Relaxed structures from a DFT study of self-trapped holes (a peroxide at charge +2) in amorphous In-Ga-Zn oxide (In:Ga:Zn = 2:3:1)

They can include metastable forms and reference structures, such as a clean host or a free molecule. Learned potentials proposed many of the starting structures, and made any amorphous part.

A periodic cell (Ga36In24O102Zn12, charge +2), relaxed in r2SCAN:
174
Lattice="13.1329 0 0 0 13.1329 0 0 0 13.1329" pbc="T T T"
O 9.587 3.874 0.204
O 3.876 1.982 0.305
Ga 9.993 2.043 0.44
Ga 5.033 9.345 0.36
In 7.439 3.742 0.53
In 7.56 7.196 0.527
O 12.481 9.106 0.473
Ga 3.992 12.357 0.549
O 0.359 0.041 0.715
O 10.334 11.524 0.659
Ga 7.141 0.072 0.904
O 11.844 5.308 0.91
Ga 12.794 1.681 0.988
O 3.652 5.177 0.994
In 8.236 10.35 0.951
O 8.267 1.56 1.179
Zn 2.739 6.862 1.174
In 12.632 7.253 1.174
O 6.603 8.927 1.344
O 4.94 11.003 1.325
O 1.994 10.597 1.469
O 0.931 2.934 1.567
O 9.316 6.762 1.633
Ga 10.034 5.007 1.728
O 3.859 8.427 1.696
O 11.125 1.569 1.923
O 5.834 3.224 1.881
Ga 4.428 1.669 2.033
O 3.361 0.031 2.092
O 6.193 6.378 2.127
O 1.043 6.241 2.225
O 7.615 11.877 2.241
O 5.985 0.676 2.427
Ga 10.904 11.312 2.388
O 8.335 4.3 2.48
Zn 13.004 4.526 2.463
In 1.285 12.329 2.459
Ga 2.898 9.655 2.744
O 9.511 9.992 2.728
In 4.615 4.726 2.812
Zn 5.47 8.034 2.886
O 12.598 11.001 2.921
Zn 9.883 8.089 3.057
In 7.284 2.318 3.197
O 3.524 2.776 3.223
O 11.883 7.962 3.211
In 5.479 11.822 3.217
O 11.086 4.819 3.307
Ga 1.715 2.427 3.435
In 7.601 5.919 3.649
O 1.528 8.711 3.622
O 10.086 12.473 3.611
O 0.814 0.865 3.653
Ga 10.501 1.139 3.656
O 3.422 6.225 3.884
Ga 1.712 6.863 3.852
Ga 12.942 9.453 3.918
O 4.089 10.318 3.925
Ga 8.569 11.242 3.909
O 0.845 3.885 4.037
O 9.037 2.099 4.169
O 5.868 4.983 4.446
Zn 11.867 6.452 4.457
O 8.779 7.421 4.471
O 6.863 10.785 4.506
O 1.76 11.705 4.551
O 5.71 7.978 4.793
O 11.479 2.076 4.933
O 4.619 12.709 4.934
O 6.149 2.42 5.002
In 10.154 3.793 4.972
O 0.574 6.343 5.166
Ga 1.36 0.176 5.449
O 9.532 10.523 5.428
O 8.321 4.76 5.464
Ga 3.389 11.402 5.452
In 4.456 1.473 5.61
In 4.655 6.303 5.614
Ga 5.917 9.618 5.605
O 12.553 9.704 5.644
O 2.379 1.749 5.664
Ga 1.017 4.625 5.674
O 11.05 5.609 5.936
Ga 6.719 3.893 6.007
Zn 9.27 6.432 6.099
In 11.935 11.439 6.396
O 12.935 0.232 6.474
O 4.329 10.131 6.486
O 9.873 11.54 6.465
O 2.598 4.463 6.59
Zn 8.774 9.21 6.56
Ga 11.847 2.025 6.728
O 0.015 3.497 6.901
O 5.65 5.063 6.984
O 2.539 12.343 6.992
O 3.463 7.179 7.058
O 6.959 9.428 7.135
O 10.444 3.402 7.2
Zn 1.965 2.717 7.355
O 7.447 2.691 7.425
O 9.457 7.743 7.447
Ga 3.619 8.898 7.607
O 4.713 1.405 7.703
In 11.904 5.035 7.803
O 0.502 6.288 8.04
O 1.877 9.263 8.076
Ga 8.921 3.472 8.23
Zn 1.576 11.139 8.205
O 11.47 1.222 8.334
In 2.596 5.689 8.317
O 12.733 11.496 8.399
O 8.302 5.18 8.502
Ga 6.219 1.933 8.634
Ga 12.99 0.221 8.687
Ga 0.77 7.974 8.744
O 1.347 1.439 8.761
In 3.438 0.273 8.94
In 6.251 5.552 8.889
Ga 6.587 9.07 8.899
Ga 9.011 6.836 8.978
O 4.739 8.933 9.091
O 10.789 5.959 9.234
O 2.429 3.789 9.341
O 7.178 7.385 9.372
O 5.868 3.561 9.492
O 12.487 8.706 9.627
O 4.312 5.862 9.673
O 4.707 11.93 9.826
O 7.004 0.719 9.881
O 9.259 2.759 9.907
O 2.053 12.089 9.871
Ga 4.143 3.69 10.117
O 1.93 7.064 10.051
O 7.52 10.212 10.053
Zn 12.194 10.648 10.076
Ga 1.086 2.758 10.17
O 12.488 3.52 10.15
Ga 11.423 7.345 10.249
O 4.153 1.755 10.441
In 11.136 1.859 10.381
O 9.697 7.939 10.372
O 12.495 0.279 10.524
In 3.89 7.859 10.66
Ga 8.053 1.801 10.928
Ga 3.464 11.043 10.895
Ga 8.946 9.475 10.985
In 6.378 11.803 11.026
O 10.351 10.735 11.066
O 2.584 9.454 11.179
Ga 1.084 6.487 11.573
O 12.342 6.515 11.594
O 1.464 1.978 11.768
O 0.024 11.012 11.754
In 0.997 12.98 11.784
O 9.587 1.087 11.865
O 4.168 4.145 11.881
O 5.084 10.206 11.86
Ga 5.06 1.734 12.034
O 6.795 2.478 12.089
In 12.159 4.412 12.135
O 1.146 4.742 12.106
Zn 9.696 12.313 12.052
O 2.828 12.066 12.351
O 4.736 7.409 12.48
O 7.824 11.973 12.614
O 11.761 2.396 12.691
O 6.794 5.493 12.691
O 8.571 8.875 12.686
Zn 11.533 10.444 12.728
O 5.556 0.051 12.801
Ga 4.936 5.577 12.75
In 1.287 9.706 12.819
O 1.487 7.553 13.006
In 2.436 3.433 13.091

A periodic cell (Ga36In24O102Zn12, charge +2), relaxed in HSE06:
174
Lattice="13.1329 0 0 0 13.1329 0 0 0 13.1329" pbc="T T T"
O 9.577 3.862 0.214
O 3.916 2.017 0.295
Ga 9.985 2.04 0.446
O 12.48 9.073 0.436
Ga 5.029 9.341 0.367
In 7.439 3.743 0.539
In 7.568 7.195 0.539
Ga 4 12.355 0.548
O 0.362 0.042 0.717
O 10.332 11.504 0.662
Ga 7.14 0.067 0.917
O 11.851 5.315 0.901
Ga 12.782 1.671 0.985
O 3.668 5.184 1
In 8.232 10.347 0.957
O 8.26 1.55 1.18
Zn 2.736 6.859 1.167
In 12.633 7.249 1.182
O 6.604 8.926 1.332
O 4.923 10.999 1.342
O 0.924 2.927 1.545
O 1.973 10.589 1.469
O 9.347 6.767 1.576
Ga 10.034 5.011 1.715
O 3.856 8.428 1.699
O 11.117 1.552 1.923
O 5.851 3.228 1.899
Ga 4.432 1.67 2.024
O 3.349 0.05 2.064
O 6.203 6.389 2.135
O 1.04 6.256 2.233
O 7.602 11.865 2.242
O 5.977 0.67 2.438
Ga 10.89 11.317 2.394
O 8.34 4.31 2.469
Zn 13.007 4.528 2.452
In 1.289 12.331 2.455
Ga 2.892 9.656 2.738
O 9.501 9.999 2.741
In 4.604 4.721 2.814
Zn 5.478 8.037 2.891
O 12.586 10.998 2.905
Zn 9.875 8.081 3.022
In 7.263 2.31 3.206
O 3.508 2.797 3.167
O 11.88 7.965 3.2
In 5.481 11.809 3.221
O 11.082 4.807 3.295
Ga 1.712 2.436 3.363
O 0.847 0.872 3.645
In 7.583 5.882 3.645
O 1.523 8.716 3.628
O 10.065 12.48 3.601
Ga 10.479 1.143 3.654
O 3.416 6.221 3.899
Ga 1.714 6.872 3.859
Ga 12.934 9.458 3.908
O 4.076 10.323 3.917
Ga 8.565 11.241 3.92
O 0.849 3.869 4.022
O 9.02 2.114 4.149
O 5.85 4.979 4.44
Zn 11.874 6.433 4.428
O 8.768 7.379 4.403
O 6.86 10.777 4.507
O 1.766 11.724 4.545
O 5.706 7.988 4.806
O 11.44 2.074 4.943
O 4.631 12.688 4.935
O 6.133 2.422 5.015
In 10.136 3.8 4.965
O 0.572 6.316 5.152
Ga 1.381 0.195 5.441
O 8.312 4.754 5.464
O 9.499 10.595 5.49
Ga 3.386 11.395 5.451
In 4.664 6.314 5.609
Ga 5.917 9.622 5.62
O 12.531 9.733 5.623
In 4.491 1.422 5.659
O 2.43 1.73 5.694
Ga 1.035 4.604 5.653
O 11.023 5.624 5.907
Ga 6.72 3.89 6.016
Zn 9.259 6.477 6.053
In 11.969 11.464 6.398
O 12.953 0.241 6.463
O 4.312 10.106 6.474
O 9.916 11.604 6.454
O 2.586 4.456 6.604
Ga 11.839 2.045 6.728
Zn 8.772 9.304 6.666
O 0.005 3.51 6.884
O 5.672 5.088 6.971
O 2.558 12.328 6.993
O 3.466 7.167 7.056
O 10.444 3.421 7.196
O 6.937 9.479 7.167
Zn 1.964 2.71 7.355
O 7.452 2.698 7.44
O 9.409 7.756 7.434
Ga 3.611 8.883 7.606
O 4.747 1.359 7.731
In 11.903 5.076 7.741
O 0.507 6.294 8.036
O 1.875 9.254 8.084
Ga 8.93 3.48 8.239
Zn 1.593 11.138 8.211
O 11.488 1.234 8.332
In 2.589 5.684 8.313
O 12.748 11.511 8.399
O 8.291 5.169 8.552
Ga 13.002 0.233 8.687
Ga 6.237 1.932 8.653
O 1.359 1.435 8.765
Ga 0.768 7.971 8.751
In 6.239 5.55 8.882
Ga 6.563 9.068 8.919
In 3.462 0.258 8.963
Ga 8.996 6.835 8.965
O 4.718 8.928 9.1
O 10.793 5.98 9.173
O 2.426 3.79 9.351
O 7.161 7.381 9.351
O 5.845 3.566 9.475
O 4.301 5.875 9.649
O 12.478 8.694 9.626
O 7.015 0.729 9.901
O 9.277 2.738 9.901
O 4.722 11.928 9.857
O 2.077 12.086 9.876
Ga 4.136 3.688 10.122
O 1.917 7.06 10.058
O 7.516 10.194 10.072
Zn 12.196 10.643 10.072
Ga 1.093 2.741 10.174
O 12.5 3.492 10.191
Ga 11.414 7.327 10.235
In 11.147 1.855 10.38
O 9.689 7.921 10.368
O 12.515 0.292 10.523
O 4.164 1.756 10.452
In 3.868 7.843 10.655
Ga 8.074 1.801 10.939
Ga 3.471 11.041 10.916
Ga 8.95 9.458 10.994
In 6.385 11.781 11.046
O 10.349 10.722 11.066
O 2.599 9.452 11.207
Ga 1.074 6.476 11.575
O 12.338 6.476 11.556
O 1.482 1.968 11.77
O 0.03 11.01 11.755
In 1.002 12.975 11.791
O 9.599 1.08 11.869
O 4.148 4.187 11.868
O 5.086 10.225 11.887
Ga 5.089 1.722 12.03
O 6.809 2.49 12.087
In 12.186 4.395 12.148
O 1.153 4.743 12.135
Zn 9.688 12.301 12.061
O 2.833 12.078 12.354
O 4.723 7.413 12.466
O 7.82 11.965 12.623
O 11.755 2.4 12.707
O 6.791 5.499 12.719
O 8.566 8.879 12.695
Zn 11.537 10.438 12.728
O 5.567 0.051 12.817
Ga 4.938 5.59 12.756
In 1.278 9.693 12.818
O 1.478 7.544 13.002
In 2.452 3.425 13.071
